First-principles data

1. ordered Ga0.75Al0.25As [P3m1], neutral Al monovacancy (V_Al), 32 atoms per supercell, pure elements as reference: GGA-PBE (remark: doubtful) formation enthalpy 3.5 eV